First-principles data

| crystal | space group | system | method | result |
|---|---|---|---|---|
| Al2CuCo2 | R-3m | - | EAM (force field) | frequency of the lowest Γ-point optical mode (negative values denote imaginary frequencies) 71.35 cm^-1 |
| Al3YN4 | Cmmm | biaxially strained by -1.5% in the (001) plane | PBE | static k value 45.6 |